DFT results

Compound & Symmetry & Case & observed & Functional & Remark & Result \\
\hline
CuMn4(10-11) surface & R-3m, No. 166 & 4.2 Å film & - & GGA-PBEsol & doubtful & work function Φ 4.66 eV \\
Hf2GeSiO8 & I-4, No. 82 & neutral Si on the Hf site (Si_{Hf}) (site 2 of 2), 24-atom cell, from the pure elements & - & r²SCAN & doubtful: it includes the strain energy of another functional's geometry & formation enthalpy 7.57 eV \\
SnZr3Hf4 & Pmm2, No. 25 & - & - & GGA-PBE & - & density of states N(E) averaged over approximately E_F ± 0.4 eV 0.951 states/eV per atom \\
KSn2AsBr2 & P-6m2 & neutral As on the Br site, 24 atoms per supercell, pure elements as reference & - & r²SCAN & doubtful: it includes the strain energy of another functional's geometry & formation enthalpy 2.22 eV \\
ordered WS1.5Se0.5 & Cm, No. 8 & freestanding sheet, 1 layer & - & GGA-PBE & doubtful: it includes the strain energy of another functional's geometry & cleaving energy -0.09 J/m^2 \\
iron selenide & P4/nmm, No. 129 & freestanding sheet, 3 layers & - & rev-vdW-DF2 & doubtful & cleaving energy 0.39 J/m^2 \\
ordered Mo0.5W0.5Se2 & P-3m1, No. 164 & neutral Se on the W site (Se_{W}), 36-atom cell & - & PBE+D3(BJ) & - & mean outward relaxation of the nearest neighbours around the defect 0.123 Å; largest host-atom relaxation distance 0.176 Å \\
β-iron monoboride(001) surface & Pnma, No. 62 & 7.9 Å film & FeB (Pnma): work function = 3.6 eV & LDA & - & work function Φ 5.12 eV \\
Al2In2GaAs2Sb3 & Pm & - & - & r²SCAN & doubtful: the gap is so narrow that the bands may be inverted & electron band mass 0.04 mₑ \\
TaHfSi & Fmmm, No. 69 & - & - & GGA-PBEsol & - & density of states N(E) averaged over approximately E_F ± 0.4 eV 0.519 states/eV per atom \\
BiIr2NbS8 & - & neutral S vacancy (site 5 of 8) in a sheet, 36-atom cell & - & GGA-PBE & doubtful & conduction band minimum below the vacuum level 5.72 eV \\
CoCu2 & P-3m1 & - & - & GGA-PBEsol & doubtful: it includes the strain energy of another functional's geometry & enthalpy of formation 0.11 eV/atom \\
Al2In2HgCdO8 & Pm, No. 6 & - & - & revTPSS & doubtful: it includes the strain energy of another functional's geometry & enthalpy of formation -1.76 eV/atom \\
ilmenite-type lithium niobate(0001) surface & - & 18.5 Å film & - & vdW-DF & - & ionization energy 6.76 eV \\
theta-Al2O3 & C2/m & neutral O vacancy (site 2 of 3), 30-atom cell, Al-rich & - & PBE+D4 & doubtful: it includes the strain energy of another functional's geometry & formation enthalpy 1.27 eV \\
ZrTa5C6 & P-3m1 & - & - & LDA & - & density of states N(E) averaged over approximately E_F ± 0.4 eV 0.295 states/eV per atom \\
InSc5N6 & P-3m1, No. 164 & neutral In on the Sc site (In_{Sc}) (site 1 of 3), 36-atom cell & - & GGA-PBEsol & - & mean outward relaxation of the nearest neighbours around the defect 0.059 Å; largest host-atom relaxation distance 0.082 Å \\
Ti5CN4 & Immm, No. 71 & - & - & PET-OMat-S (machine-learned potential) & without LO-TO splitting & ω_max(Γ) 636 cm⁻¹ \\
6R-tantalum disulfide & - & neutral missing Ta atom (v_{Ta}) (site 1 of 2), 24-atom cell & - & rVV10 & - & density of states N(E) averaged over approximately E_F ± 0.4 eV 0.560 states/eV per atom \\
PtW & P4/mmm, No. 123 & neutral missing Pt atom (v_{Pt}), 32-atom cell & - & GGA-PBE & - & density of states N(E) averaged over approximately E_F ± 0.4 eV 0.734 states/eV per atom \\
monoclinic HfO2 & P21/c & (010) surface, 5.1 Å film & - & PET-OMat-S (machine-learned potential) & - & E_surf 2.41 J/m^2 \\
PdIrSi2(100) surface & Pmn21, No. 31 & 8.7 Å film & - & GGA-PBE & - & work function Φ 4.80 eV \\
CuSrBaO3 & Imm2, No. 44 & - & - & GGA-PBE & - & V/N 16.3 Å^3/atom \\
Cu4CaLi & Cmmm, No. 65 & Zr replacing Ca (Zr_{Ca}), under +0.5% of biaxial strain in the (100) plane ({11-20} on the underlying hexagonal axes), 16.7% Zr & - & LDA & - & density of states N(E) averaged over approximately E_F ± 0.4 eV 0.451 states/eV per atom \\